{"compound": "bare WC(0001), ending in W", "system": "ordered monolayer of the carboxylic acid C5H10O2 (R-COOH → RCOO* + ½ H2, R = butyl), 4.55 molecules per nm², 1 per cell", "method": "rev-vdW-DF2", "remark": "not checked against measurements; a carboxylate has bent over, and binds through its carbon too", "reaction energy per molecule relative to the uncoated surface and gas-phase molecules (negative = favorable) [eV]": -2.32, "SAM formation energy per area vs the unfunctionalized surface and gas-phase precursor (favorable when negative) [eV/nm²]": -10.6}
{"compound": "pristine (110) facet of W", "system": "ordered monolayer of the phosphonic acid C6H2F5O3P (R-PO(OH)2 → RPO3H* + ½ H2, R = pentafluorophenyl), 3.54 molecules per nm², 2 per cell", "method": "r²SCAN+rVV10 on rev-vdW-DF2 geometries", "remark": "not checked against measurements", "reaction energy per molecule relative to the uncoated surface and gas-phase molecules (negative = favorable) [eV]": -3.22, "substrate workfunction (WF) before SAM deposition [eV]": 5.02}
{"compound": "pristine (100) face of MgO", "system": "ordered monolayer of the phosphonic acid C12H27O3P (R-PO(OH)2 → RPO3H* + H*, R = dodecyl, H* on a surface anion), 3.79 molecules per nm², 1 per cell", "method": "rev-vdW-DF2", "remark": "not checked against measurements", "reaction energy per molecule relative to the uncoated surface and gas-phase molecules (negative = favorable) [eV]": -3.13, "SAM formation energy per area vs the unfunctionalized surface and gas-phase precursor (favorable when negative) [eV/nm²]": -11.8}
{"compound": "bare Pd(111)", "system": "ordered monolayer of the thiol C12H26S (R-SH → RS* + ½ H2, R = dodecyl), 3.81 molecules per nm², 1 per cell", "method": "r²SCAN+rVV10 on rev-vdW-DF2 geometries", "remark": "not checked against measurements; r2SCAN+rVV10's magnetism here may be an artefact", "reaction energy per molecule relative to the uncoated surface and gas-phase molecules (negative = favorable) [eV]": -2.82, "substrate workfunction (WF) before SAM deposition [eV]": 5.35}
{"compound": "bare monoclinic ZrO2(001)", "system": "ordered monolayer of the amine C4H11N (R-NH2 → RNH2*, R = butyl), 3.73 molecules per nm², 1 per cell", "method": "rev-vdW-DF2", "remark": "not checked against measurements; the surface may rebuild to a lower form", "reaction energy per molecule relative to the uncoated surface and gas-phase molecules (negative = favorable) [eV]": -1.68, "SAM formation energy per area vs the unfunctionalized surface and gas-phase precursor (favorable when negative) [eV/nm²]": -6.3}
{"compound": "pristine (110) face of RuO2", "system": "ordered monolayer of the sulfonic acid C4H10O3S (R-SO3H → RSO3* + H*, R = butyl, H* on a surface anion), 5.1 molecules per nm², 2 per cell", "method": "rev-vdW-DF2", "remark": "not checked against measurements; r2SCAN+rVV10's magnetism here may be an artefact; not every molecule is bonded to the surface; without spin, though the layer may be magnetic", "reaction energy per molecule relative to the uncoated surface and gas-phase molecules (negative = favorable) [eV]": -2.11, "SAM formation energy per area vs the unfunctionalized surface and gas-phase precursor (favorable when negative) [eV/nm²]": -10.8}
{"compound": "wurtzite ZnO, clean (10-10) surface", "system": "ordered monolayer of the carboxylic acid C7HF5O2 (R-COOH → RCOO* + H*, R = pentafluorophenyl, H* on a surface anion), 2.98 molecules per nm², 1 per cell", "method": "r²SCAN+rVV10 on rev-vdW-DF2 geometries", "remark": "not checked against measurements", "reaction energy per molecule relative to the uncoated surface and gas-phase molecules (negative = favorable) [eV]": -3.07}
{"compound": "bare α-Al2O3(1-102)", "system": "ordered monolayer of C6H6O (R-OH → RO* + H*, R = phenyl, H* on a surface anion), 4.11 molecules per nm², 2 per cell", "method": "r²SCAN+rVV10 on rev-vdW-DF2 geometries", "remark": "not checked against measurements", "reaction energy per molecule relative to the uncoated surface and gas-phase molecules (negative = favorable) [eV]": -2.27}